vanadium trifluoride (R-3c) | DFT-PBE (remark: doubtful) | average DOS within approximately ±0.4 eV of the Fermi level: 0.651 states/eV per atom | spin polarization near E_F: 100 %
ordered Hf0.5Ti0.5C (R-3m), Nb-on-Hf substitution (Nb_Hf), dopant: Nb, 25% | DFT-PBEsol | average DOS within approximately ±0.4 eV of the Fermi level: 0.196 states/eV per atom
EuAu5 (P6/mmm) | DFT-PBE (remark: doubtful) | average DOS within approximately ±0.4 eV of the Fermi level: 0.906 states/eV per atom | spin polarization near E_F: 58.76 %
ordered W0.5Mo0.5Si2 (Cmme) | rSCAN | average DOS within approximately ±0.4 eV of the Fermi level: 0.095 states/eV per atom
TiInO3 (R3c) | DFT-PBE | average DOS within approximately ±0.4 eV of the Fermi level: 0.493 states/eV per atom | spin polarization near E_F: 51.32 % | maximum local spin moment: 0.417 Bohr magnetons
FeI2, Ga substituting for Fe in a sheet, under +0.5% of biaxial strain in its plane, 8.33% Ga | DFT-PBE (remark: not the ground state) | average DOS within approximately ±0.4 eV of the Fermi level: 0.866 states/eV per atom | spin polarization near E_F: -90.04 % | total spin magnetic moment of the cell: 43 Bohr magnetons | maximum local spin moment: 3.380 Bohr magnetons
GeSi2C2Sn (P3m1) | DFT-PBEsol | average DOS within approximately ±0.4 eV of the Fermi level: 0.126 states/eV per atom
C15 ZrV2 (Fd-3m), neutral Zr vacancy, 24-atom cell | DFT-r2SCAN | average DOS within approximately ±0.4 eV of the Fermi level: 1.422 states/eV per atom
Hf2CO (R-3m) | DFT-PBEsol | average DOS within approximately ±0.4 eV of the Fermi level: 0.270 states/eV per atom
TiIr2NbO8 (Cmmm), F substituting for O (next to 2 Ir and 1 Ti), 1 in 16 | DFT-r2SCAN | average DOS within approximately ±0.4 eV of the Fermi level: 0.216 states/eV per atom
cubic spinel AgIn5S8 (F-43m) | DFT-PBE | average DOS within approximately ±0.4 eV of the Fermi level: 0.043 states/eV per atom
delta-hafnium(III) nitride | DFT-PBEsol | average DOS within approximately ±0.4 eV of the Fermi level: 0.301 states/eV per atom
NiCu2Al3 (P2/m), neutral Al vacancy defect (Vac_Al) (site 4 of 4), cell size N_atoms = 24 | DFT-PBE | average DOS within approximately ±0.4 eV of the Fermi level: 0.270 states/eV per atom
W2MoN3 (Amm2), P-on-N substitution (P_N) (next to 4 Mo and 2 W), +1% biaxial strain in the (001) plane ({10-10} of the parent hexagonal lattice), 16.7% P doping | DFT (LDA) | average DOS within approximately ±0.4 eV of the Fermi level: 0.510 states/eV per atom
CaHgGeSb2 (P-6m2), Sc-on-Ca substitution (Sc_Ca), dopant: Sc, 12.5% | TPSS (remark: doubtful: the cells may differ in a second way, such as a distortion that only some of them made, so their differences needn't come from the stated change) | average DOS within approximately ±0.4 eV of the Fermi level: 0.424 states/eV per atom
HfZrTi2N4 (Pmm2), neutral Hf vacancy, 32-atom cell | DFT-PBE | average DOS within approximately ±0.4 eV of the Fermi level: 0.313 states/eV per atom
face-centered cubic iridium | DFT-PBEsol | average DOS within approximately ±0.4 eV of the Fermi level: 0.863 states/eV per atom
GaAlNAs (P3m1) | DFT-PBEsol | average DOS within approximately ±0.4 eV of the Fermi level: 0.113 states/eV per atom
EuAgAs (P6_3/mmc) | DFT (LDA) (remark: doubtful) | average DOS within approximately ±0.4 eV of the Fermi level: 1.030 states/eV per atom | spin polarization near E_F: 78.88 %
Li2AuGe (F-43m), Ga-on-Au substitution (Ga_Au), 1 in every 8 substituted | DFT (LDA) (remark: doubtful: the k-mesh, or the interpolation on it, may be too coarse) | average DOS within approximately ±0.4 eV of the Fermi level: 0.218 states/eV per atom
TaW3S6Te2 (P3m1), Cl-on-Te substitution (Cl_Te) (next to 3 Ta), 1 in every 6 substituted | PBE+D3(BJ) | average DOS within approximately ±0.4 eV of the Fermi level: 0.160 states/eV per atom
WPtPd (Imm2), neutral Pd-on-W antisite, under -1.2% of biaxial strain in the (001) plane (on the ordered crystal's own axes), 27-atom cell | AM05 | average DOS within approximately ±0.4 eV of the Fermi level: 0.618 states/eV per atom
Ir3Pt (Pmmn) | DFT-PBEsol | average DOS within approximately ±0.4 eV of the Fermi level: 1.073 states/eV per atom
VNbO4 (Imm2) | DFT-r2SCAN | average DOS within approximately ±0.4 eV of the Fermi level: 0.094 states/eV per atom | spin polarization near E_F: 83.84 % | maximum local spin moment: 1.276 Bohr magnetons
NbMo3S8 (Pmm2) | r²SCAN+rVV10 | average DOS within approximately ±0.4 eV of the Fermi level: 0.224 states/eV per atom
YCuAsP (P4/nmm) | DFT-PBEsol | average DOS within approximately ±0.4 eV of the Fermi level: 0.197 states/eV per atom
TaNbWSi6 (P2), In-on-Si substitution (In_Si) (next to 1 Nb, 9 Si, 1 Ta and 3 W), 1 in every 24 substituted | DFT-PBE | average DOS within approximately ±0.4 eV of the Fermi level: 0.304 states/eV per atom
Ti3Ta3Al2C4 (P-3m1), Zr-on-Ta substitution (Zr_Ta) (6-fold site), 1 in every 12 substituted | DFT-PBEsol | average DOS within approximately ±0.4 eV of the Fermi level: 0.312 states/eV per atom
C15 MgCu2 | WC | average DOS within approximately ±0.4 eV of the Fermi level: 0.402 states/eV per atom
Pt4Pd (C2/m), Ni-on-Pt substitution (Ni_Pt) (next to 2 Pd and 10 Pt), +0.5% (001) biaxial strain ({311} of the parent cubic lattice), 12.5% Ni-doped | DFT-PBEsol | average DOS within approximately ±0.4 eV of the Fermi level: 1.485 states/eV per atom | spin polarization near E_F: -13.89 % | total spin magnetic moment of the cell: 1.83 Bohr magnetons | maximum local spin moment: 0.752 Bohr magnetons
Sr2ZrRuO6 (P4/mmm) | DFT-PBEsol (remark: doubtful) | average DOS within approximately ±0.4 eV of the Fermi level: 0.364 states/eV per atom
TiNb7N8 (Pmm2), Ta-on-Nb substitution (Ta_Nb) (site 5 of 5), dopant: Ta, 7.14% | DFT-PBEsol | average DOS within approximately ±0.4 eV of the Fermi level: 0.273 states/eV per atom